First-principles data

1. gaseous Mo(NtBu)2Br2: PBE0-D3(BJ) electric dipole moment 4.67 D, highest occupied molecular orbital eigenvalue, ε_HOMO -7.18 eV, computed H-L gap 4.83 eV, zero-point energy (ZPE) 670.9 kJ/mol, standard entropy S° at 298 K 583 J/(mol K), harmonic frequency of the mode with the highest IR intensity 1267 cm^-1
2. the gas-phase dissociative ionization e⁻ + SiH2(NMe2) → SiH(NMe2) + H⁺ + 2 e⁻: CCSD(T)//ωB97X-D3(BJ) (remark: not checked against measurements) thermochemical reaction threshold ΔE(0 K) 15.70 eV
3. amorphous Al2O3 with 7.2 F per nm², reaction HfCl4 → HfCl3* + Cl*, 1.11 nm² cell, gas at 10 Pa: transition-state theory on optB88-vdW//r2SCAN+rVV10 (remark: r2SCAN+rVV10 missed its lab check on sticking probabilities; an unconfirmed saddle; includes a rearrangement of the surface; one patch of a glass that a learned potential made; the slab has a lower form; with estimated vibrations) Arrhenius E_a of the reaction from the adsorbed state at 250 °C 0.25 eV, log10 of the surface reaction rate constant relative to the adsorbed state, k in s⁻¹, T = 250 °C 10.6, log10 of the gross forward rate per site in s⁻¹ at 250 °C, not corrected for the reverse reaction 4.1
4. polar orthorhombic (space group No. 29) Hf0.5Zr0.5O2 with Ca on 3.12% of cation sites, compensating V_O on 1.56% and uncompensated V_O on 1.56% of O sites, stress-free, Zr16Hf15CaO62 SQS supercell, one configuration: HSE06 on r2SCAN+rVV10 geometries (remark: not checked against measurements) computed energy band gap (counting any defect levels) 2.32 eV
5. reaction [B(OH)3] + C4H6O6 ⇌ [B(C4H4O6)(OH)] + 2 H2O in aqueous solution, ligand, in any protonation state: L-tartrate: PBE0-D3(BJ)/SMD//B3LYP-D4 with 12 explicit outer waters (remark: not checked against measurements, and ωB97M-V/SMD's mean absolute error on binding constants is 1.8 log units) log10(K_eq) at T = 25 °C -1.4
6. amorphous SiO2 with 4.1 OH per nm², reaction O-H* + Mo(PhEt)2 → O-Mo(PhEt)(PhEt·H)* (Mo(PhEt)2 = bis(ethylbenzene)molybdenum), 1.45 nm² cell: optB88-vdW//r2SCAN+rVV10 (remark: not checked against measurements; one patch of a glass that a learned potential made; the slab has a lower form) annealed-surface reaction energy, separated reactants to adsorbed products -1.49 eV
7. thermal ALD of Ru on Ru(0001) from Ru(cod)(CO)3, then O3, doses: 10 Pa for 2 s then 100 Pa for 10 s, with 5 s purges, cod: 1,5-cyclooctadiene: a mean-field microkinetic model on optB88-vdW//rev-vdW-DF2 (worse than guessing on published processes) (remark: this model missed its lab check; the model has no sink for the precursor's carbon, so any that stays limits growth; near this end, the cycles swing, perhaps falsely, and their mean is taken) low-temperature edge of the ALD window for temperatures scanned from 50 to 400 °C 400 °C
8. hydroxylated monoclinic HfO2(-111), with 2.3 terminal OH and 2.3 bridging OH per nm², Br atom (in Br3Hf; bonded to Hf, and to Hf of the surface; Br-Hf 2.66 Å, Br-surface Hf 2.87 Å) of the adsorbed product of the step O-H* + HfBr4 → O-HfBr3* + HBr, coverage 0.76 per nm²: PBEsol ΔSCF on r2SCAN+rVV10 geometries (remark: its lab check passed, but had no case like this; the product may have lower forms) Br 3d5/2 XPS peak position on a binding-energy scale zeroed at the adsorbate-free surface's vacuum level and calibrated with one measured line 74.11 eV
9. gaseous ScH3⁻, doublet, anion of: scandium trihydride: ωB97X-D3(BJ) ZPE 0.298 eV
10. rutile TiO2 with 2 Al_Ti and 1 V_O per 8-f.u. cell, lowest-energy configuration found, (101) film under +2% biaxial strain, space group P1, ideal rutile axes: PBEsol (remark: not checked against measurements; the cell is polar, so this may be a frozen ferroelectric's response; undoped rutile TiO2 comes out much too soft; includes local shifts around the defects) ionic polarisation using formal charges 16.6 μC/cm²
11. reaction Al(C2H5)3* → Al(C2H5)2* + C2H5* on Al/Ni-terminated NiAl(110) precovered with 3.2 C2H5 per nm², in-plane cell area 0.94 nm²: harmonic transition-state theory on rev-vdW-DF2 (remark: this method missed its lab check on clean surfaces' barriers; the saddle has no imaginary mode on a rigid slab; may be too fast, as any rise to the separated fragments isn't counted) log10(k_f/s⁻¹) at 200 °C 10.9, log10(k_f/s⁻¹) at 300 °C 11.2, log10(k_f/s⁻¹) at 400 °C 11.4, log10 of the probability of reaction per impinging gas molecule at 300 °C, provided the layer does not block it -0.3
12. free-standing monolayer phosphorene: rev-vdW-DF2 computed E_g 0.78 eV